DFT results

Calculations on the reaction Ru(tmm)(CO)3 → Ru(tmm)(CO)2* + CO (Ru(tmm)(CO)3 = tricarbonyl(trimethylenemethane)ruthenium) at a full inhibitor layer of trichloro(propyl)silane (bound by Si(nPr)Cl3 + H* → SiC3H7Cl2* + HCl; 2.6 per nm²), less one molecule per cell, on a-Si3N4 slab terminated by NH2 (4.3 nm⁻²) and NH (4.3 nm⁻²) (A = 1.16 nm² per cell) with optB88-vdW//r2SCAN+rVV10 (remark: not checked against measurements; an unconfirmed saddle; its edge-sharing tetrahedra may be unusually reactive; one patch of a glass that a learned potential made; the slab has a lower form) yield a transition-state energy relative to the separated reactants of 1.27 eV, an E_TS − E_IS, with the adsorbed state as initial state (IS) of 1.93 eV and a shift of the transition-state energy by the inhibitor, inhibited less uninhibited surface, each at its best site of 0.56 eV.

Calculations on the reaction [C4H10O3P]H* + Hf(NEtMe)4 → [C4H10O3P]Hf(NEtMe)3* + HNEtMe (Hf(NEtMe)4 = tetrakis(ethylmethylamido)hafnium) at a full inhibitor layer of butylphosphonic acid (bound by BuPO3H2 → PC4H10O3* + ½ H2; 5.4 per nm²) on W(110) (clean surface) (A = 1.48 nm² per cell) with rev-vdW-DF2//r2SCAN+rVV10 (remark: not checked against measurements; from a constrained structure, not a true saddle) yield a transition-state energy relative to the separated reactants of 5.63 eV and an E_TS − E_IS, with the adsorbed state as initial state (IS) of 6.25 eV.

Calculations on the reaction O-[C4H12NSi]* + AlMe3 → O-AlMe2* + [C4H12NSi]Me (AlMe3 = trimethylaluminium) at a full inhibitor layer of bis(dimethylamino)dimethylsilane (bound by SiMe2(NMe2)2 + H* → SiC4H12N* + C2H7N; 2.1 per nm²), less one molecule per cell, on amorphous SiO2 surface bearing 4.1 OH groups per nm² (A = 1.45 nm² per cell) with ωB97M-V//r2SCAN+rVV10 (remark: not checked against measurements; one patch of a glass that a learned potential made; the reference layer relaxed to a lower form; the slab has a lower form) yield a transition-state energy relative to the separated reactants of 0.89 eV, an E_TS − E_IS, with the adsorbed state as initial state (IS) of 2.06 eV, an energy change of reaction from isolated reactants to adsorbed products of -0.83 eV and a net reaction energy with reactants and products at infinite separation of 0.15 eV.

With rev-vdW-DF2//r2SCAN+rVV10, we obtain for the reaction [C5H7O2]* + Hf(NMe2)4 → NMe2* + [C5H7O2]Hf(NMe2)3* (Hf(NMe2)4 = tetrakis(dimethylamido)hafnium) at a full inhibitor layer of acetylacetone (enol) (bound by Hacac → C5H7O2* + ½ H2; 3.3 per nm²), less one molecule per cell, on Mo(110) (clean surface) (A = 1.54 nm² per cell) (remark: not checked against measurements; the reference layer relaxed to a lower form) a transition-state energy relative to the separated reactants of 0.56 eV, an E_TS − E_IS, with the adsorbed state as initial state (IS) of 1.22 eV and an energy change of reaction from isolated reactants to adsorbed products of 0.16 eV.

With rev-vdW-DF2 on r2SCAN+rVV10 geometries, we obtain for the reaction Si-OH + HF → Si-F + H2O of one molecule with one Si-OH bond in Si36O75H6 model of amorphous SiO2 with a 1:6 OH-to-Si ratio (3 typical bonds, averaged) (remark: barely checked against measurements; the glass is a bond-switching model; probably about 0.2 eV too low, to judge by coupled cluster on molecules; at some sites a higher saddle may lie on the way) a transition state energy E_TS (referenced to the free gas and pristine glass) of 0.61 eV and an activation energy relative to the molecule's lowest-energy state next to the bond of 1.07 eV.

Calculations on the reaction HfCp(NMe2)3 → C11H22HfN3* + H* (by C-H scission; HfCp(NMe2)3 = (cyclopentadienyl)tris(dimethylamido)hafnium) at a full inhibitor layer of ethanethiol (bound by EtSH → C2H5S* + ½ H2; 6.3 per nm²) on Ru(0001) (clean surface) (A = 1.57 nm² per cell) with rev-vdW-DF2//r2SCAN+rVV10 (remark: not checked against measurements; an unconfirmed saddle) yield a transition-state energy relative to the separated reactants of 2.36 eV, an E_TS − E_IS, with the adsorbed state as initial state (IS) of 2.90 eV and a shift of the transition-state energy by the inhibitor, inhibited less uninhibited surface, each at its best site of 4.69 eV.

With rev-vdW-DF2//r2SCAN+rVV10, we obtain for the reaction O-H* + MoO2Cl2 → O-MoO2Cl* + HCl at a full inhibitor layer of aniline (bound by aniline + OH* → C6H6N* + H2O; 4.5 per nm²), less one molecule per cell, on amorphous Al2O3 surface bearing 7.2 OH groups per nm² (A = 1.11 nm² per cell) (remark: not checked against measurements; from a constrained structure, not a true saddle; one patch of a glass that a learned potential made; the slab has a lower form) a transition-state energy relative to the separated reactants of 0.17 eV and an E_TS − E_IS, with the adsorbed state as initial state (IS) of 0.58 eV.

Calculations on the reaction O-H* + Hf(NMe2)4 → O-Hf(NMe2)3* + HNMe2 (Hf(NMe2)4 = tetrakis(dimethylamido)hafnium) at a full inhibitor layer of aniline (bound by aniline + OH* → C6H6N* + H2O; 4.2 per nm²) on amorphous HfO2 surface bearing 6.7 OH groups per nm² (A = 1.19 nm² per cell) with rev-vdW-DF2//r2SCAN+rVV10 (remark: not checked against measurements; a surface atom is drawn up, over an unknown barrier; an unconfirmed saddle; one patch of a glass that a learned potential made) yield a transition-state energy relative to the separated reactants of 1.70 eV, an E_TS − E_IS, with the adsorbed state as initial state (IS) of 2.34 eV and a shift of the transition-state energy by the inhibitor, inhibited less uninhibited surface, each at its best site of 3.37 eV.